Calculated properties

r2SCAN meta-GGA run on CaP4Zr3 (R-3m, #166) finished: shear modulus G = 72 GPa, elastic modulus (E) = 177 GPa
r²SCAN+rVV10 run on InRhRuSb4 (P-1, #2) finished: calculated energy band gap = 0.1 eV
HSE06 hybrid DFT run on BaS3O9 (P2/c) finished: cell volume per atom = 20 Å³/atom
r2SCAN meta-GGA run on Li4O3 (C2/m, #12) finished: density = 2.12 g/cm^3, E_coh = 3.80 eV/atom
vdW-DF3-opt2 run on rock-salt SeSn (Fm-3m, #225) finished: magnetic moment = 0.0 μB per atom
r2SCAN meta-GGA run on BiNbO5Sr (Pna2_1, #33) finished: density = 6.73 g/cm^3, energy relative to the most stable decomposition products = 30 meV atom⁻¹, E_coh = 5.66 eV/atom
r²SCAN+rVV10 run on BiPd2Sc (I4/mmm, #139) finished: density = 10.50 g/cm^3, E_coh = 4.62 eV/atom, DOS at EF = 0.172 per eV per atom
r²SCAN+DMFT at 600 K with a fixed double counting, paramagnetic run on Fe3AlC (R-3m), double counting: fixed, bands: r2scan, kelvin: 600 finished: PM-state E_gap (DMFT) = 0.0 eV, largest dynamically screened local magnetic moment along a single axis in the paramagnetic phase (DMFT) = 0.60 Bohr magnetons, largest instantaneous local magnetic moment along one axis from DMFT = 1.83 Bohr magnetons
DFT (PBEsol) run on AsFeNi (P4/nmm, #129), (001)-oriented surface finished: E_vac − EF = 4.5 eV
r2SCAN meta-GGA run on V3Co3GaGe2 (P-62m), (11-21) surface finished: surface formation energy = 1.9 J/m2
r2SCAN meta-GGA run on hydrophilite (CaCl2) finished: density = 2.19 g/cm^3, energy relative to the most stable decomposition products = -252 meV atom⁻¹, E_coh = 4.30 eV/atom; vs experiment: density = 2.15 g/cm³ (hydrophilite), cohesive energy = 4.281 eV per atom (298 K)
r²SCAN+rVV10 run on AuHfInO5 (P2_1, #4) finished: cell volume per atom = 12 Å³/atom
r2SCAN meta-GGA run on Mn7Nb3W3 (R3m, #160) finished: compression modulus = 154 GPa
r2SCAN meta-GGA run on Mn3Pd2 (Immm, #71) finished: shear modulus G = 62 GPa, elastic modulus (E) = 160 GPa
r2SCAN meta-GGA run on ErMn2Si2 (I4/mmm, #139) finished: cell volume per atom = 15 Å³/atom
r²SCAN+rVV10 run on NaScTe2 (P-3m1, #164) finished: shear modulus G = 24 GPa, elastic modulus (E) = 59 GPa
r2SCAN meta-GGA run on Fe2P-type GePt2 (P-62m, #189) finished: magnetic moment = 0.0 μB per atom
r2SCAN meta-GGA run on BaO6SrZr2 (Imm2, #44) finished: density = 5.80 g/cm^3, energy relative to the most stable decomposition products = 13 meV atom⁻¹, E_coh = 6.81 eV/atom
r2SCAN meta-GGA run on FeLi3N2 (Ibam, #72) finished: magnetic moment = 0.2 μB per atom
r2SCAN meta-GGA run on Mg2NNbO5Ti (P1, #1) finished: shear modulus G = 88 GPa, elastic modulus (E) = 224 GPa
r2SCAN meta-GGA run on Al2FeRh (I4/mmm, #139) finished: density = 6.81 g/cm^3, energy relative to the most stable decomposition products = 30 meV atom⁻¹, E_coh = 5.00 eV/atom, DOS at EF = 0.23 per eV per atom
r2SCAN meta-GGA run on B4CrMnNb2SiV4 (P4/mcc, #124) finished: calculated energy band gap = 0.0 eV
RPBE run on L10 MnIr (P4/mmm), pH: 0 finished: DFT-RPBE potential for formation of adsorbed OH = -0.15 V, OH electrosorption valency γ (RPBE) = -1.2
r2SCAN meta-GGA run on CrMoTi2 (Cmmm, #65) finished: density = 6.41 g/cm^3, energy relative to the most stable decomposition products = 117 meV atom⁻¹, E_coh = 4.57 eV/atom, DOS at EF = 1.23 per eV per atom